Simulation summary

Q: What does r²SCAN+SOC give for the (1 1 0) surface of ZrPd₅In₄ [P4/mmm, no. 123] (9.4 Å thick) (remark: doubtful)?
A: The density of states within about 0.2 eV of the Fermi level is 0.420 states/eV per atom.

Task: estimate the PBEsol result for the (0 0 1) surface of Zr₃Zn₄In₂ [C2/m, no. 12] (14.7 Å thick).
Answer: density of states within about 0.2 eV of the Fermi level 0.471 states/eV per atom

Task: estimate the MACE-MPA-0 (machine-learned potential) result for TiWMo₄Cr₂C₈ [Fmm2, no. 42].
Answer: shear modulus (Hill average) 141.5 GPa, Young's modulus (Hill average) 372.4 GPa, highest zone-centre vibration of the computed cell 619.8 cm⁻¹, energy of mixing from WMo2CrC4 and TiMo2CrC4 in the Pmm2 structure -0.634 meV/atom, Poisson's ratio (Hill average) 0.316 and longitudinal speed of sound in a polycrystal 7.840 km/s

Task: estimate the r²SCAN result for a neutral Cr vacancy in Cr₃N [P312, no. 149] (N-rich environment, 24 atoms per supercell).
Answer: defect formation energy 1.25 eV

Task: estimate the HSEsol result for the (1 0 0) surface of hafnium monosulfide [I4₁md, no. 109] (11.8 Å thick).
Answer: ionization energy 4.32 eV

Q: What does HISS give for a freestanding sheet of Ti₂VSe₆ [C2/m, no. 12] (2L)?
A: The largest spin moment on one atom is 1.839 μB.

Task: estimate the HSE06 result for the (1 1 0) surface of CaLaYAg [P4mm, no. 99] (7.7 Å thick) (remark: doubtful: it includes the strain energy of another functional's geometry).
Answer: surface energy 0.69 J/m2

Task: estimate the BEEF-vdW result for the (001) surface of CuZn2P2O8 [P-1] (12.3 Å film).
Answer: electron affinity 6.62 eV

Task: estimate the r²SCAN result for a freestanding sheet of HfSn₄S₉Se.
Answer: ionization energy 6.52 eV

Task: estimate the HISS result for the (0 1 0) surface of Zn₂SnAs₃ [Cc, no. 9] (6.1 Å thick).
Answer: density of states within about 0.2 eV of the Fermi level 0.665 states/eV per atom

Q: What does HSE06+D3(BJ) give for Cl substituting for S (site 2 of 2) in TiSn4S2Se8 [P3m1] (1 in 6)?
A: The calculated widest gap near the Fermi level is 0.488 eV and the calculated gap between filled and empty levels is 0.000 eV.

Task: estimate the PBEsol+DMFT result for Co₂RuNiCu₃ [Fmm2, no. 42].
Answer: largest lasting moment of a d shell in the paramagnet 1.185 μB, largest instantaneous moment of a d shell 1.686 μB and mass enhancement of the quasiparticles 2.707

Q: What does HSE06 give for Sb incorporated on the Ge sublattice (next to 4 Si) in SiGe [P-4m2, no. 115] (1-in-32 replacement)?
A: The calculated widest gap near the Fermi level is 0.867 eV and the calculated gap between filled and empty levels is 0.000 eV.
Measurements on Si0.5Ge0.5 (alloy, amorphous) find an optical gap of 1.43 eV (film, hydrogenated a-Si,Ge:H, about 50 at.% Ge, magnetron sputtered, Tauc plot).

Q: What does HSE12s+SOC give for the (100) surface of Al5AsSb4 [Imm2] (4.3 Å film)?
A: The calculated smallest direct gap is 2.043 eV.

Task: estimate the r²SCAN result for Zr incorporated on the Ca sublattice in Ca₂PtAu [Fm-3m, no. 225] (1-in-16 replacement).
Answer: substitution energy 0.08 eV

Q: What does PBEsol give for a (10-10) film of TaAu5 (about 13 Å thick ({11-20} on the underlying hexagonal axes), with Pd for the outermost Au)?
A: The mean distance to the nearest neighbour is 2.692 Å, the height between the outermost atoms is 10.98 Å and the distance from a replaced site to the nearest atom of the rest of the film is 2.616 Å.

Q: What does r²SCAN give for Zn incorporated on the Al sublattice (site 2 of 4) in InGaAl₄As₆ [Pm, no. 6] (1-in-16 replacement)?
A: The lattice constant a is 7.046 Å, the lattice constant b is 4.048 Å, the lattice constant c is 9.958 Å, the mean distance from the doped site to its 4 nearest neighbours is 2.461 Å and the change in volume per atom is -0.164 %.

Task: estimate the WC result for a neutral Al antisite on the Cu site (next to 4 Al, 6 Cu and 2 Ni) in NiCu₅Al₂ [P4/mmm, no. 123] (32-atom simulation cell).
Answer: density of states within about 0.4 eV of the Fermi level 0.336 states/eV per atom

Q: What does HSE06 give for Mo incorporated on the Ta sublattice in L12 TaRh₃ (1-in-8 replacement)?
A: The density of states within about 0.4 eV of the Fermi level is 0.397 states/eV per atom.

Q: What does PET-OMAD-S (machine-learned potential) give for Sr6Ga9Al13Zn2 [P1] (close pair)?
A: The interaction energy of the pair (negative for attraction) is -0.110 eV.

Q: What does HSE06 give for a neutral Zn antisite on the Ag site in Sc₄AgCu₂Zn [R-3m, no. 166] (32-atom simulation cell)?
A: The density of states within about 0.4 eV of the Fermi level is 0.562 states/eV per atom.

Task: estimate the TM result for the (1 1 0) surface of Pb₇S₃Se₄ [C2/m, no. 12] (8.3 Å thick) (remark: doubtful: it includes the strain energy of another functional's geometry).
Answer: surface energy 0.47 J/m2

Task: estimate the PBEsol result for Ni₃Sn₄ [R-3m, no. 166].
Answer: density of states within about 0.4 eV of the Fermi level 0.407 states/eV per atom

Task: estimate the r²SCAN result for LaZrTe₃ [C2/m, no. 12].
Answer: lattice constant a 15.81 Å, lattice constant b 4.188 Å, lattice constant c 11.69 Å, density 6.429 g/cm³, mean distance to the nearest neighbour 2.980 Å and β of the conventional cell 125.1 °